First-principles data

formula; space group; method; result
NaLi3V4O12; C2; DFT (r2SCAN); "hole effective mass at 4 degrees from the direction perpendicular to the bc plane 3.4 mₑ; hole effective mass along b 4.0 mₑ; m_h at 4° to [001] 29 mₑ"
Au5Cu6Ni; Cmmm; DFT (r2SCAN); "average QTAIM atomic volume of Ni 11.8 Å3; average QTAIM atomic volume of Cu 11.1 Å3; average QTAIM atomic volume of Au 17.8 Å3"
GaS6Y3; Cmc2_1; DFT (r2SCAN); "avg. Bader charge (Y) 2.05 e; avg. Bader charge (Ga) 1.32 e; avg. Bader charge (S) -1.25 e"
CrK2Se3; C2/c; r2SCAN+rVV10; average chromium spin moment with its induced spin polarisation included 2 μ_B
AuCuSn; I4/mmm; DFT (r2SCAN); electronic density of states N(E_F) with SO coupling 0.30 per eV per atom
C32H36Al2Cl2CrN2S2; P-1; r2SCAN+rVV10; "average QTAIM atomic volume of N 11.5 Å3; average QTAIM atomic volume of H 7.0 Å3; average QTAIM atomic volume of Cr 12.5 Å3; average QTAIM atomic volume of Al 5.1 Å3; average QTAIM atomic volume of C 10.9 Å3; average QTAIM atomic volume of S 24.7 Å3"
Ag2AsCu2O6; C2/m; DFT (r2SCAN); "nearest-neighbour As–O distance 1.83 Å; nearest-neighbour Cu–O distance 1.99 Å; nearest-neighbour Ag–O distance 2.12 Å"
As2Hg2KRb; P-3m1; r2SCAN+rVV10; "absolute value of the nuclear quadrupole coupling constant of potassium 0.546 MHz; frequency of the uppermost K NQR line 0.273 MHz; V_zz(As) -21.5 ×10²¹ V/m²; asymmetry parameter η of the As EFG tensor 0.00; absolute value of the nuclear quadrupole coupling constant of arsenic 162 MHz; frequency of the uppermost As NQR line 80.8 MHz"